Calculated properties

[r2SCAN meta-GGA] V-doped monoclinic ZrO2 (P21/c) with 12.5% of cation sites doped and charge-compensating cation vacancies on 3.12% of cation sites, unstressed, disorder represented by a single Zr27V4O64 quasirandom cell: average clamped static dielectric constant = 22.2, smallest principal component of the clamped static dielectric tensor = 18.1, intermediate principal static dielectric constant (strain-clamped) = 23.3, largest eigenvalue of the static dielectric tensor at fixed strain = 25.1
[HSE06 hybrid DFT] 4H-SiC (P63mc), O on C's site next to a vacancy of Si, 4H polytype, charge 0, spin 1, on the hexagonal site of C and the quasi-cubic site of Si, about Cs symmetry, nucleus: O with 3 Si at 1.83 Å, part of the defect, 3.49 Å from the atom with the most spin: a_iso(¹⁷O) = 1.25 MHz, axial component of the ¹⁷O hyperfine tensor, (A∥ − A_iso)/2 = 0.14 MHz, ¹⁷O quadrupolar coupling constant CQ = 6.93 MHz, η_EFG = 0.05, N↑ − N↓ in the atom's Voronoi cell = 0.002 electrons, p-projected spin magnetization within the atom's PAW sphere = 0.001 electrons
[PBE0-D3(BJ)//ωB97X-D3(BJ)] S⁺ + Co + 2e⁻ channel in the electron ionization of gas-phase CoS (remark: not checked against measurements; the double hybrid and the other functionals disagree): thermochemical reaction threshold ΔE(0 K) = 13.98 eV
[r²SCAN with HSE06 band edges] MgAl2O4 spinel (Fd-3m), B on Mg's site, with the pure elements as reservoirs (remark: not checked against measurements): formation energy (EF = Eg/2) = 2.76 eV, most stable charge state with the Fermi level at midgap = 1 e
[r²SCAN+rVV10] p(2×2) asymmetric-dimer structure of clean Si0.5Ge0.5(100), reaction SiH3Me → SiH2Me* + H* (SiH3Me = methylsilane), in-plane cell area 1.22 nm² (remark: one random arrangement of the alloy): Si–Ge separation at the saddle point for the bond that forms = 2.92 angstrom, H–Si separation at the saddle point for the bond that forms = 1.54 angstrom, dTS(Si–H) of the bond cleaved in the reaction = 2.00 angstrom, TS imaginary frequency (lower bound) = 174 cm^-1, zero-point energy correction to the transition-state energy relative to the separated reactants = -0.01 eV
[r²SCAN+SOC + Boltzmann transport with a constant relaxation time] Mo6SnSe8 (R-3, no. 148), structure optimized with r2SCAN (remark: the same calculation in r2SCAN missed its lab check on Hall coefficients for a constant mean free path; the mean Hall coefficient's sign depends on the scattering that is assumed): ordinary low-field Hall coefficient RH for B ∥ a at 295 K (negative for electrons) = -4.86 ×10⁻¹⁰ m³/C, low-field ordinary RH (295 K, H ∥ c) = -19.5 ×10⁻¹⁰ m³/C, orientation-averaged normal Hall coefficient at 295 K (low field, negative for n-type conduction) = -9.74 ×10⁻¹⁰ m³/C
[r2SCAN meta-GGA] Y-doped InGaZnO4 (R3m, 6.25% of Ga sites, 7.7×10²⁰ cm⁻³), Ga and Zn on separate crystal planes, periodically arranged neutral dopants, cell fixed to the undoped r2SCAN one, spin-orbit interaction omitted (remark: not checked against measurements): theoretical host bandgap before doping = 1.746 eV, theoretical occupied–unoccupied gap of the doped cell on the sampled k-grid = 1.816 eV
[r²SCAN with semicore states] a-In–Ga–Zn–O with cation ratio In:Ga:Zn = 5:1:6, O atom (bonded to 2 In and 1 Zn at 1.90 to 2.16 Å), quenched sample no. 2, free of defects (remark: such values missed their lab check; a learned potential made the glass): C_Q(¹⁷O) = 3.27 MHz
[PBEsol with a finer k-mesh on r²SCAN+rVV10 geometries] short-circuited Pt(001)/PbTiO3(001)/Pt(001) capacitor with a tetragonal P4mm film, 17 cation planes thick, ending in PbO, fcc Pt strained to fit the film, abrupt single-domain model, with Ca in place of all the outermost cations at its top interface (remark: not checked against measurements): excess energy of the P↑ state over the P↓ state = 0.81 J/m^2
[rev-vdW-DF2] CH3O-covered N/Ti-terminated TiN(100), slab cell with a surface area of 1.07 nm² (remark: not checked against measurements): average formation energy per adsorbate at a coverage of 9.3 nm⁻², relative to gas-phase CH4, H2O and H2 = 0.05 eV, average formation energy per adsorbate at a coverage of 10.2 nm⁻², relative to gas-phase CH4, H2O and H2 = 0.20 eV, average formation energy per adsorbate at a coverage of 11.2 nm⁻², relative to gas-phase CH4, H2O and H2 = 0.32 eV
[B2GP-PLYP-D3(BJ)//ωB97X-D3(BJ)] gas-phase dissociative ionization e⁻ + nPrCHO → CH3CH2CH2CO + H⁺ + 2 e⁻, parent molecule: butanal (remark: this method's mean absolute error is over its lab check's limit): thermochemical reaction threshold ΔE(0 K) = 17.23 eV
[r2SCAN meta-GGA] a-InGaZnO4 at a low density of 5.53 g/cm³, Zn atom (bonded to 5 O; to 4 O without the defect; 3.99 Å from the defect) at an O vacancy (charge 0; the missing O was bonded to 3 In and 1 Ga; nearest metals In at 2.2 Å, Ga at 2.2 Å, In at 2.4 Å, In at 2.8 Å and In at 3.0 Å) (remark: not checked against measurements; a learned potential made the glass; with the core hole its sign may differ): initial-state Zn 1s core-level binding energy shift relative to the Zn average in the defect-free film = -0.19 eV, ΔEB(Zn 1s, initial state) with respect to the same site in the defect-free cell = -0.04 eV